Computed values

r2SCAN meta-GGA predicts that BaCoGeSr (space group Pm) ((2,2) superlattice) has an average nearest-neighbor distance around Sr (CN = 6) of 3.178 angstrom and an average nearest-neighbor distance around Ba (CN = 6) of 3.282 angstrom.